Task: estimate the r2SCAN result for InVMoO7 (R-3).
Answer: calculated Eg^dir 3.06 eV

Q: What does HSE06 give for orthorhombic Tl2HgGeS4 (Pmn2_1, no. 31)?
A: The calculated Eg^dir is 2.30 eV.

Q: What does r2SCAN+rVV10 give for trigonal TlC8F (P3, no. 143)?
A: The V/N is 11.4 Å³/atom.

Task: estimate the r2SCAN result for TaW4Ge4 (I4/m).
Answer: incompressibility 169 GPa

Task: estimate the r2SCAN result for hexagonal trisodium orthovanadate (Na3VO4) (P6_3mc, no. 186).
Answer: ρ 2.59 g/cm3, energy relative to the most stable decomposition products 14 meV per atom and E_coh per atom 4.74 eV per atom
Experimentally, Na3VO4 (cubic) has a density of 2.722 g/cm³.

Q: What does r2SCAN+rVV10 give for tetragonal Tl4GeTe4 (P-42_1c, no. 114)?
A: The calculated VBM–CBM gap is 0.44 eV.

Q: What does r2SCAN+U fit to orders give for Mn2FeF6 (C2/m) (transition: Curie)?
A: The mean-field TC from exchange constants fitted to the energies of magnetic configurations is 94 K, the Curie–Weiss temperature ΘCW from exchange parameters fitted to magnetic orderings is -91 K, the spin-wave bandwidth from exchange constants fitted to magnetic orderings is 18 meV and the spin-wave stiffness D from energy mapping is 58 meV Å².

Task: estimate the PBE result for trigonal KMg2NiH8 (P-3m1, no. 164).
Answer: heat of formation -0.13 eV per atom

Q: What does r2SCAN+U give for orthorhombic KAgNiF5 (Pmmm, no. 47)?
A: The magnetization M is 0.00 μB per atom.

Q: What does r2SCAN+U fit to orders, Monte Carlo give for rhombohedral bismuth iron oxide (R3c, no. 161)?
A: The Néel temperature from energy mapping is 545 K.
Measurements on it find a Néel temperature of 647 K (G-type).

Task: estimate the r2SCAN+rVV10 result for Cs2TcMnAs2 (Pccm).
Answer: magnetization M 0.00 μB per atom

Task: estimate the r2SCAN result for orthorhombic tungsten hemicarbide (W2C) (Pnma, no. 62).
Answer: ρ 16.92 g/cm3, energy relative to the most stable decomposition products 132 meV per atom, E_coh per atom 7.84 eV per atom and density of states at the Fermi level 0.39 per eV per atom
When W2C (hexagonal) is measured, the cohesive energy is 8.44 eV per atom (atomization energy from thermochemical data at 298 K). When W2C (β) is measured, the density is 17.34 g/cm³ (X-ray density).